Simulation summary

Calculations on ZrNbP₂ (R3m) with r2SCAN yield a phonon-limited basal-plane resistivity at 300 K of 46.73 micro-ohm cm, a c-axis ρ_e-ph at 300 K of 38.72 micro-ohm cm, an EPC constant λ of 0.666 and a 300 K electron mean free path of 3.333 nm.
Calculations on Ni6Ge2Si (P-6) with r2SCAN yield a phonon-limited basal-plane resistivity at 300 K of 18.14 micro-ohm cm, a c-axis ρ_e-ph at 300 K of 11.90 micro-ohm cm, an EPC constant λ of 0.218 and a 300 K electron mean free path of 11.17 nm.